the aqueous equilibrium [In(H2O)6]³⁺ + H2NSO3⁻ ⇌ [In(H2NSO3)(H2O)5]²⁺ + H2O (ligand, in any protonation state: sulfamate) was studied in r2SCAN-D4/SMD//B3LYP-D4 with 12 explicit outer waters (remark: the same calculation in ωB97M-V/SMD missed its lab check; the method's mean absolute error on like measurements is 1.9 log units), where its log K for binding at 25 °C equals -0.5.

Within r2SCAN-D4/SMD//B3LYP-D4 with no outer waters, [Zn(H2O)6]²⁺ + C4H4O4²⁻ = [Zn(C4H4O4)(H2O)5] + H2O (aqueous) (ligand, in any protonation state: succinate) (remark: the same calculation in ωB97M-V/SMD missed its lab check; the method's mean absolute error on like measurements is 8.8 log units) is found to have a log K for binding at 25 °C of 12.4.

Within PBE0-D3(BJ)/SMD//B3LYP-D4 with 12 explicit outer waters, the aqueous equilibrium [Mg(H2O)6]²⁺ + C2H4O7P2⁴⁻ ⇌ [Mg(C2H4O7P2)(H2O)4]²⁻ + 2 H2O (ligand, in any protonation state: 1-hydroxyethane-1,1-diphosphonate) (remark: the same calculation in ωB97M-V/SMD missed its lab check; the method's mean absolute error on like measurements is 2.2 log units) is found to have a log K for binding at 25 °C of 12.6.

Within PBE0-D3(BJ)/SMD//B3LYP-D4 with 12 explicit outer waters, [NiF(H2O)5]⁺ + F⁻ ⇌ [NiF2(H2O)4] + H2O in water (remark: the same calculation in ωB97M-V/SMD missed its lab check; the method's mean absolute error on like measurements is 2.2 log units) is found to have a log K for binding at 25 °C of -1.7.

[SnCl2(H2O)2](aq) + Cl⁻(aq) ⇌ [SnCl3]⁻(aq) + 2 H2O was studied in ωB97M-V/SMD//B3LYP-D4 with no outer waters (remark: this method missed its lab check; the method's mean absolute error on like measurements is 8.1 log units), where its log K for binding at 25 °C equals 9.2 and its ΔG°_rxn(25 °C) equals -52.3 kJ mol⁻¹.

the aqueous equilibrium [Ce(HO2)2(H2O)5]²⁺ + HO2⁻ ⇌ [Ce(HO2)3(H2O)4]⁺ + H2O (ligand, in any protonation state: peroxide) was studied in r2SCAN-D4/SMD//B3LYP-D4 with no outer waters (remark: the same calculation in ωB97M-V/SMD missed its lab check; the method's mean absolute error on like measurements is 8.8 log units), where its log K for binding at 25 °C equals 21.9.

Within r2SCAN-D4/SMD//B3LYP-D4 with 12 explicit outer waters, the aqueous equilibrium [Mn(H2O)6]²⁺ + C6H4O2²⁻ ⇌ [Mn(C6H4O2)(H2O)4] + 2 H2O (ligand, in any protonation state: catecholate) (remark: the same calculation in ωB97M-V/SMD missed its lab check; the method's mean absolute error on like measurements is 1.9 log units) is found to have a log K for binding at 25 °C of 11.1.

the aqueous equilibrium [Cd(H2O)7]²⁺ + C6H4N3⁻ ⇌ [Cd(C6H4N3)(H2O)5]⁺ + 2 H2O (ligand, in any protonation state: benzotriazole) was studied in PBE0-D3(BJ)/SMD//B3LYP-D4 with 12 explicit outer waters (remark: the same calculation in ωB97M-V/SMD missed its lab check; the method's mean absolute error on like measurements is 2.2 log units), where its log K for binding at 25 °C equals 5.3.

Within r2SCAN-D4/SMD//B3LYP-D4 with no outer waters, the aqueous complexation reaction [Ga(H2O)6]³⁺ + SO3²⁻ = [Ga(SO3)(H2O)5]⁺ + H2O (ligand, in any protonation state: sulfite) (remark: the same calculation in ωB97M-V/SMD missed its lab check; the method's mean absolute error on like measurements is 8.8 log units) is found to have a log K for binding at 25 °C of 28.8.

[MnF(H2O)5]⁺ + F⁻ ⇌ [MnF2(H2O)4] + H2O in water was studied in PBE0-D3(BJ)/SMD//B3LYP-D4 with 12 explicit outer waters (remark: the same calculation in ωB97M-V/SMD missed its lab check; the method's mean absolute error on like measurements is 2.2 log units), where its log K for binding at 25 °C equals 0.7.

the aqueous equilibrium [Fe(H2O)6]³⁺ + C2H7NO ⇌ [Fe(C2H7NO)(H2O)5]³⁺ + H2O (ligand, in any protonation state: ethanolamine) was studied in ωB97M-V/SMD//B3LYP-D4 with 12 explicit outer waters (remark: this method missed its lab check; the method's mean absolute error on like measurements is 1.8 log units), where its log K for binding at 25 °C equals 5.6 and its ΔG°_rxn(25 °C) equals -31.9 kJ mol⁻¹.

Within LC-ωPBE-D3(BJ)/SMD//B3LYP-D4 with no outer waters, the complexation reaction [BiCl2(H2O)6]⁺ + Cl⁻ → [BiCl3(H2O)3] + 3 H2O in water (remark: the same calculation in ωB97M-V/SMD missed its lab check; the method's mean absolute error on like measurements is 8.8 log units) is found to have a log K for binding at 25 °C of 12.6.

Within ωB97M-V/SMD//B3LYP-D4 with 12 explicit outer waters, [In(H2O)6]^3+ + HS^- <=> [In(HS)(H2O)5]^2+ + H2O (aqueous) (ligand, in any protonation state: sulfide) (remark: this method missed its lab check; the method's mean absolute error on like measurements is 1.8 log units) is found to have a log K for binding at 25 °C of 9.7 and a ΔG°_rxn(25 °C) of -55.4 kJ mol⁻¹.

[Al(H2O)6]^3+ + C3H6NO2^- <=> [Al(C3H7NO2)(OH)(H2O)4]^2+ + H2O (aqueous) (ligand, in any protonation state: L-alaninate) was studied in ωB97M-V/C-PCM//B3LYP-D4 with no outer waters (remark: the same calculation in ωB97M-V/SMD missed its lab check), where its log K for binding at 25 °C equals 30.5.

[Zn(C3H4N2)(H2O)5]²⁺(aq) + C3H4N2(aq) ⇌ [Zn(C3H4N2)2(H2O)4]²⁺(aq) + H2O (ligand, in any protonation state: pyrazole) was studied in LC-ωPBE-D3(BJ)/SMD//B3LYP-D4 with no outer waters (remark: the same calculation in ωB97M-V/SMD missed its lab check; the method's mean absolute error on like measurements is 8.8 log units), where its log K for binding at 25 °C equals 2.5.

Within PBE0-D3(BJ)/SMD//B3LYP-D4 with 12 explicit outer waters, the aqueous equilibrium [La(H2O)9]³⁺ + H3SiO4⁻ ⇌ [La(H3SiO4)(H2O)7]²⁺ + 2 H2O (ligand, in any protonation state: silicate) (remark: the same calculation in ωB97M-V/SMD missed its lab check; the method's mean absolute error on like measurements is 2.2 log units) is found to have a log K for binding at 25 °C of 3.9.

Within ωB97M-V/SMD//B3LYP-D4 with 12 explicit outer waters plus a DLPNO-CCSD(T) correction found without them, the formation of [In(C3H6NO3)(H2O)4]²⁺ and 2 H2O from [In(H2O)6]³⁺ and C3H6NO3⁻ in aqueous solution (ligand, in any protonation state: L-serinate) (remark: the same calculation in ωB97M-V/SMD missed its lab check; the method's mean absolute error on like measurements is 2.3 log units) is found to have a log K for binding at 25 °C of 12.8.

the aqueous equilibrium [ScF3(H2O)3] + F⁻ ⇌ [ScF4(H2O)2]⁻ + H2O was studied in r2SCAN-D4/SMD//B3LYP-D4 with no outer waters (remark: the same calculation in ωB97M-V/SMD missed its lab check; the method's mean absolute error on like measurements is 8.8 log units), where its log K for binding at 25 °C equals 15.6.

Within PBE0-D3(BJ)/SMD//B3LYP-D4 with 12 explicit outer waters, [Co(H2O)6]²⁺ + S2O3²⁻ = [Co(S2O3)(H2O)5] + H2O (aqueous) (ligand, in any protonation state: thiosulfate) (remark: the same calculation in ωB97M-V/SMD missed its lab check; the method's mean absolute error on like measurements is 2.2 log units) is found to have a log K for binding at 25 °C of 8.0.

Within PBE0-D3(BJ)/SMD//B3LYP-D4 with no outer waters, the ligand substitution [Co(H2O)6]²⁺ + H2NSO3⁻ ⇄ [Co(H2NSO3)(H2O)5]⁺ + H2O in aqueous medium (ligand, in any protonation state: sulfamate) (remark: the same calculation in ωB97M-V/SMD missed its lab check; the method's mean absolute error on like measurements is 8.8 log units) is found to have a log K for binding at 25 °C of 3.5.

the ligand substitution [Mg(H2O)6]²⁺ + H3SiO4⁻ ⇄ [Mg(H3SiO4)(H2O)5]⁺ + H2O in aqueous medium (ligand, in any protonation state: silicate) was studied in PBE0-D3(BJ)/SMD//B3LYP-D4 with no outer waters (remark: the same calculation in ωB97M-V/SMD missed its lab check; the method's mean absolute error on like measurements is 8.8 log units), where its log K for binding at 25 °C equals 8.3.

Within r2SCAN-D4/SMD//B3LYP-D4 with no outer waters, the aqueous equilibrium [Fe(H2O)6]²⁺ + C2H3O2⁻ ⇌ [Fe(C2H3O2)(H2O)5]⁺ + H2O (ligand, in any protonation state: acetate) (remark: the same calculation in ωB97M-V/SMD missed its lab check; the method's mean absolute error on like measurements is 8.8 log units) is found to have a log K for binding at 25 °C of 8.2.

the aqueous complexation reaction [Co(H2O)6]³⁺ + HPO4²⁻ = [Co(HPO4)(H2O)5]⁺ + H2O (ligand, in any protonation state: phosphate) was studied in r2SCAN-D4/SMD//B3LYP-D4 with 12 explicit outer waters (remark: the same calculation in ωB97M-V/SMD missed its lab check; the method's mean absolute error on like measurements is 1.9 log units), where its log K for binding at 25 °C equals 9.8.

the displacement of 2 H2O from aqueous [Au(H2O)4]³⁺ by one C2O4²⁻ ion to form [Au(C2O4)(H2O)2]⁺ (ligand, in any protonation state: oxalate) was studied in LC-ωPBE-D3(BJ)/SMD//B3LYP-D4 with no outer waters (remark: the same calculation in ωB97M-V/SMD missed its lab check; the method's mean absolute error on like measurements is 8.8 log units), where its log K for binding at 25 °C equals 40.1.

the aqueous equilibrium [Co(H2O)6]²⁺ + C2H8N2 ⇌ [Co(C2H8N2)(H2O)4]²⁺ + 2 H2O (ligand, in any protonation state: ethylenediamine) was studied in r2SCAN-D4/SMD//B3LYP-D4 with no outer waters (remark: the same calculation in ωB97M-V/SMD missed its lab check; the method's mean absolute error on like measurements is 8.8 log units), where its log K for binding at 25 °C equals 12.1.

Within ωB97M-V/SMD//B3LYP-D4 with no outer waters, [SnCl3(H2O)3]⁺ + Cl⁻ ⇌ [SnCl4(H2O)2] + H2O in water (remark: this method missed its lab check; the method's mean absolute error on like measurements is 8.1 log units) is found to have a log K for binding at 25 °C of 13.2 and a ΔG°_rxn(25 °C) of -75.5 kJ mol⁻¹.

the aqueous equilibrium [Al(H2O)6]³⁺ + P2O7⁴⁻ ⇌ [Al(HP2O7)(OH)(H2O)3]⁻ + 2 H2O (ligand, in any protonation state: pyrophosphate) was studied in PBE0-D3(BJ)/SMD//B3LYP-D4 with no outer waters (remark: the same calculation in ωB97M-V/SMD missed its lab check; the method's mean absolute error on like measurements is 8.8 log units), where its log K for binding at 25 °C equals 48.0.

the aqueous equilibrium [Fe(H2O)6]²⁺ + NO3⁻ ⇌ [Fe(NO3)(H2O)5]⁺ + H2O (ligand, in any protonation state: nitrate) was studied in ωB97M-V/SMD//B3LYP-D4 with 12 explicit outer waters (remark: this method missed its lab check; the method's mean absolute error on like measurements is 1.8 log units), where its log K for binding at 25 °C equals -1.1 and its ΔG°_rxn(25 °C) equals 6.5 kJ mol⁻¹.

the aqueous equilibrium [Sn(H2O)6]⁴⁺ + F⁻ ⇌ [SnF(H2O)5]³⁺ + H2O was studied in ωB97M-V/SMD//B3LYP-D4 with 12 explicit outer waters plus a DLPNO-CCSD(T) correction found without them (remark: the same calculation in ωB97M-V/SMD missed its lab check; the method's mean absolute error on like measurements is 2.3 log units), where its log K for binding at 25 °C equals 13.4.

[FeCl2(H2O)4]⁺ + Cl⁻ ⇌ [FeCl3(H2O)3] + H2O in water was studied in PBE0-D3(BJ)/SMD//B3LYP-D4 with no outer waters (remark: the same calculation in ωB97M-V/SMD missed its lab check; the method's mean absolute error on like measurements is 8.8 log units), where its log K for binding at 25 °C equals 10.7.

the addition of one HO2⁻ ligand to [Ga(HO2)2(H2O)4]⁺ in water to form neutral [Ga(HO2)3(H2O)2] with loss of 2 H2O (ligand, in any protonation state: peroxide) was studied in LC-ωPBE-D3(BJ)/SMD//B3LYP-D4 with no outer waters (remark: the same calculation in ωB97M-V/SMD missed its lab check; the method's mean absolute error on like measurements is 8.8 log units), where its log K for binding at 25 °C equals 16.7.

the ligand substitution [Zn(H2O)6]²⁺ + H2PO4⁻ ⇄ [Zn(H2PO4)(H2O)5]⁺ + H2O in aqueous medium (ligand, in any protonation state: phosphate) was studied in PBE0-D3(BJ)/SMD//B3LYP-D4 with 12 explicit outer waters (remark: the same calculation in ωB97M-V/SMD missed its lab check; the method's mean absolute error on like measurements is 2.2 log units), where its log K for binding at 25 °C equals 1.6.